## hexagonal BFe6GaIn (space group P-6, hexagonal), spin-unpolarized
LDA results
remark: doubtful: it includes the strain energy of another functional's geometry
relative energy vs. the run started from ferromagnetic order: 104.5 meV per Fe atom

## FeGa2S4 (space group P-3m1), spins alternating (0001) planes
SOGGA11 results
remark: doubtful: it includes the strain energy of another functional's geometry
relative energy vs. the run started from ferromagnetic order: 0.49 meV per Fe atom

## cubic CaFeRaS6Sr (space group F-43m, cubic), spin-unpolarized
r2SCAN results
remark: doubtful: it includes the strain energy of another functional's geometry
relative energy vs. the run started from ferromagnetic order: 1213 meV per Fe atom

## orthorhombic FeNb2Ta3 (space group Cmmm, orthorhombic), antiferromagnetic order between adjacent (001) planes
HSE06 results
remark: doubtful: it includes the strain energy of another functional's geometry
relative energy vs. the run started from ferromagnetic order: 34.75 meV per Fe atom

## tetragonal Cs2F6FeRb (space group I4/m, tetragonal), spin-unpolarized
r2SCAN results
remark: doubtful: it includes the strain energy of another functional's geometry
relative energy vs. the run started from ferromagnetic order: 2244 meV per Fe atom

## tetragonal FeNb4Ta3 (space group P4/mmm, tetragonal), spin-unpolarized
r2SCAN results
remark: doubtful: it includes the strain energy of another functional's geometry
relative energy vs. the run started from ferromagnetic order: 315.9 meV per Fe atom

## Cs2FeF6 (space group P-3m1), no spin
PBEsol results
remark: doubtful
relative energy vs. the run started from ferromagnetic order: 633.2 meV per Fe atom

## orthorhombic FePt5 (space group Cmmm, orthorhombic), spin-unpolarized
RPA@PBEsol results
remark: doubtful: it includes the strain energy of another functional's geometry
relative energy vs. the run started from ferromagnetic order: 1148 meV per Fe atom

## orthorhombic ordered FeIn0.125Ga0.125Al0.75 (space group Fmmm, orthorhombic), spin-unpolarized
r2SCAN results
remark: doubtful: it includes the strain energy of another functional's geometry
relative energy vs. the run started from ferromagnetic order: 110.2 meV per Fe atom

## hedenbergite (CaFeO6Si2), antiferromagnetic order between adjacent (001) planes
PBEsol+U results
remark: doubtful: it includes the strain energy of another functional's geometry
relative energy vs. the run started from ferromagnetic order: -427.0 meV per Fe atom

## tetragonal FeGe2Sc2Zn4 (space group I4/mmm, tetragonal), antiferromagnetic order between adjacent (110) planes
HSE06 results
remark: doubtful: it includes the strain energy of another functional's geometry
relative energy vs. the run started from ferromagnetic order: 125.9 meV per Fe atom

## tetragonal FeO4Sb (space group I41md, tetragonal), spin-unpolarized
LDA results
remark: doubtful: it includes the strain energy of another functional's geometry
relative energy vs. the run started from ferromagnetic order: 100.9 meV per Fe atom